rhombohedral Sc₄PtAu₂Zn (R3̄m), platinum-site gallium (Ga_Pt), 1 in 4
functional: GGA-PBEsol
substitution energy: 1.27 eV

CdIn2Se4 (I41/amd), Pb substituting for In, 1 in 8
functional: GGA-PBEsol
substitution energy: 1.03 eV

cubic Fr₂AgInCl₆ (Fm3̄m), chlorine-site oxygen (O_Cl), 1 in 24
functional: HSE
remark: doubtful: the run may have ended in a false, metastable or unconverged electronic or spin state
substitution energy: 2.98 eV

orthorhombic TaCoSi (Pnma), silicon-site germanium (Ge_Si), 1 in 8
functional: r²SCAN
substitution energy: 0.94 eV

monoclinic Ag₂Cr₂O₇ (C2/m), chromium-site niobium (Nb_Cr), 1 in 6
functional: GGA-PBEsol
substitution energy: -1.43 eV

tetragonal Ba₂Au (I4₁/amd), gold-site platinum (Pt_Au), 1 in 8
functional: PET-OMat-S (machine-learned potential)
substitution energy: -0.36 eV

cinnabar-type HgSe, mercury-site tin (Sn_Hg), 1 in 12
functional: vdW-DF3-opt2
remark: doubtful: it includes the strain energy of another functional's geometry
substitution energy: -0.24 eV

A15 Mo₃Si (Pm3̄n), silicon-site gold (Au_Si), 1 in 8
functional: HSE
substitution energy: 2.22 eV

WNiP (P31m), C substituting for P (3-fold site), 1 in 9
functional: GGA-PBEsol
substitution energy: 2.61 eV

hexagonal Pt₂Si₃ (P6₃/mmc), silicon-site titanium (Ti_Si) (4-fold site), 1 in 18
functional: HSE
remark: doubtful: it includes the strain energy of another functional's geometry
substitution energy: -0.63 eV

monoclinic Cu₃In (C2/m), indium-site gallium (Ga_In), 1 in 8
functional: PET-OMAD-S (machine-learned potential)
substitution energy: -0.47 eV

tetragonal Mg₂In₉Bi (P4/mmm), magnesium-site calcium (Ca_Mg), 1 in 4
functional: GGA-PBEsol
substitution energy: -1.10 eV

LiNbO3-type MgTiO₃, titanium-site vanadium, 1 in 8
functional: GGA-PBEsol
substitution energy: 2.56 eV

monoclinic In₃GaTeSe₃ (Cm), tellurium-site sulfur (S_Te) (next to 3 In), 1 in 6
functional: r²SCAN+D3(BJ)-ATM
remark: doubtful: it includes the strain energy of another functional's geometry
substitution energy: -0.93 eV

triclinic V₂CrS₆ (P1̄), chromium-site molybdenum (Mo_Cr), 1 in 4
functional: LDA
remark: doubtful: it includes the strain energy of another functional's geometry
substitution energy: -0.32 eV

TiPt4Se10 (P-3m1), Bi substituting for Pt (site 1 of 2), 1 in 12
functional: PET-OMAD-S (machine-learned potential)
remark: doubtful: it includes the strain energy of another functional's geometry
substitution energy: 1.12 eV

trigonal HgZn₅S₅Se (P3m1), sulfur-site chlorine (Cl_S) (site 5 of 5), 1 in 20
functional: r²SCAN
remark: doubtful
substitution energy: 1.42 eV

Si₂Se, selenium-site bismuth (Bi_Se) in a sheet, 1 in 16
functional: LDA
remark: doubtful: it includes the strain energy of another functional's geometry
substitution energy: 1.37 eV

La6As3TeSe2 (P-1), Cl substituting for Se, 1 in 6
functional: r²SCAN
substitution energy: 0.65 eV

trigonal BaCu₂GeSe₄ (P3₁21), copper-site mercury (Hg_Cu), 1 in 6
functional: LDA
remark: doubtful: it includes the strain energy of another functional's geometry
substitution energy: 0.79 eV

monoclinic ordered Sn₀.₂₅Ge₀.₇₅Te (Pm), germanium-site aluminum (Al_Ge) (site 2 of 3), 1 in 12
functional: rVV10
substitution energy: 0.11 eV

AuTlSb (Pna21), In substituting for Tl (site 2 of 2), 1 in 8
functional: PET-OMat-S (machine-learned potential)
substitution energy: -0.10 eV

tetragonal LaRh₂Si₂N (I4/mmm), nitrogen-site fluorine (F_N), 1 in 5
functional: r²SCAN+rVV10
remark: doubtful: it includes the strain energy of another functional's geometry
substitution energy: -0.94 eV

trigonal Pd₂In₃ (P3̄m1), palladium-site iridium (Ir_Pd), 1 in 12
functional: LDA
remark: doubtful: it includes the strain energy of another functional's geometry
substitution energy: 0.82 eV